DFT results

MgSb2Se4 (C2/m) by r2SCAN+rVV10 -> E_f -0.63 eV/atom
K2CuBr3 (Pnma) by HSE06 -> E_f -1.44 eV/atom
MnCo8 (I4/mmm) by r2SCAN+rVV10 -> E_f -0.01 eV/atom
Al₂GeN₄Zn (I4̄2m, tetragonal) by r2SCAN -> E_f -0.97 eV/atom
Al₆C₃N₂ (R3̄m, rhombohedral) by r2SCAN+rVV10 -> E_f -0.65 eV/atom
BFeLa (P4/nmm, tetragonal) by revTPSS -> E_f -0.28 eV/atom
InRb₃Sb₂ (Ibam, orthorhombic) by r2SCAN -> E_f -0.57 eV/atom
CuLiTe₃Zr (Pnma, orthorhombic) by B3LYP -> E_f -0.90 eV/atom
Mg(ClO₄)₂ (magnesium perchlorate) (P2₁/c, monoclinic) by r2SCAN -> E_f -0.53 eV/atom; vs measured: formation enthalpy = -590.5 kJ/mol, or -0.5564 eV/atom (298 K)
Ni₈U (I4/mmm, tetragonal) by r2SCAN -> E_f -0.09 eV/atom
HgNa₂O₂ (I4/mmm, tetragonal) by r2SCAN -> E_f -1.21 eV/atom
Cu₃La₂Pt (Imm2, orthorhombic) by r2SCAN -> E_f -0.51 eV/atom